First-principles data

We ran HSE06 on r2SCAN geometries on an O atom (neighbours Ga at 1.80 Å (which has 4 O), Zn at 1.94 Å (4 O), Zn at 1.96 Å (4 O); 2.43 Å from the defect) at interstitial H (charge 0; as H on metal; nearest metals Zn at 1.8 Å, Ga at 2.3 Å, Zn at 2.4 Å, Ga at 2.5 Å and Ga at 3.3 Å) in amorphous InGaZnO4 (cooled at 270 K/ps) (remark: a learned potential made the glass; the structure isn't a minimum in HSE06; this form is never the stable one in HSE06) and found that its ¹⁷O isotropic hfcc is -31.0 MHz, its smallest-magnitude ¹⁷O A-tensor principal component is -16.7 MHz, its intermediate-magnitude principal value of the ¹⁷O hyperfine tensor is -16.9 MHz and its largest-magnitude principal value of the ¹⁷O hyperfine tensor is -59.3 MHz. We ran HSE06 on r2SCAN geometries on an O atom (neighbours Ga at 1.85 Å (which has 4 O), Ga at 1.86 Å (5 O), Zn at 2.05 Å (4 O); H at 2.14 Å; 2.14 Å from the defect) at interstitial H (charge 0; as H on metal; nearest metals Zn at 1.8 Å, Ga at 2.7 Å, Zn at 2.9 Å, In at 2.9 Å and In at 3.2 Å) in amorphous In-Ga-Zn oxide (In:Ga:Zn = 1:1:2) (remark: a learned potential made the glass; the structure isn't a minimum in HSE06; this form is never the stable one in HSE06) and found that its ¹⁷O isotropic hfcc is -45.6 MHz, its smallest-magnitude ¹⁷O A-tensor principal component is -31.9 MHz, its intermediate-magnitude principal value of the ¹⁷O hyperfine tensor is -32.1 MHz and its largest-magnitude principal value of the ¹⁷O hyperfine tensor is -72.8 MHz. When an O atom (neighbours Ga at 1.84 Å (which has 3 O), Ga at 1.93 Å (5 O), Zn at 2.10 Å (4 O), Zn at 2.17 Å (4 O); 2.33 Å from the defect) at an O vacancy (charge +1; the missing O was bonded to 1 Ga and 3 Zn; nearest metals Ga at 1.7 Å, Zn at 1.9 Å, Zn at 2.5 Å, Zn at 2.7 Å and Ga at 3.2 Å) in amorphous Ga-Zn-O with Ga:Zn = 1:5 is calculated with HSE06 on r2SCAN geometries (remark: not checked against measurements; a learned potential made the glass; this form is never the stable one in HSE06), the ¹⁷O isotropic hfcc is -61.2 MHz, the smallest-magnitude ¹⁷O A-tensor principal component is -47.6 MHz, the intermediate-magnitude principal value of the ¹⁷O hyperfine tensor is -48.1 MHz and the largest-magnitude principal value of the ¹⁷O hyperfine tensor is -88.0 MHz. We ran r2SCAN on an O atom (neighbours Ga at 1.87 Å (which has 5 O), Zn at 1.92 Å (4 O), Zn at 1.95 Å (4 O); 5.95 Å from the defect) at an O vacancy holding one H (charge 0; as H on metal; the missing O was bonded to 2 Ga and 1 Zn; nearest metals Zn at 1.8 Å, Ga at 1.9 Å, Zn at 2.5 Å, Ga at 2.8 Å and Ga at 3.3 Å) in amorphous Ga-Zn oxide (Ga:Zn = 1:1) (remark: not checked against measurements; a learned potential made the glass; this form is never the stable one in HSE06) and found that its ¹⁷O isotropic hfcc is -76.0 MHz, its smallest-magnitude ¹⁷O A-tensor principal component is -64.0 MHz, its intermediate-magnitude principal value of the ¹⁷O hyperfine tensor is -64.0 MHz and its largest-magnitude principal value of the ¹⁷O hyperfine tensor is -101 MHz.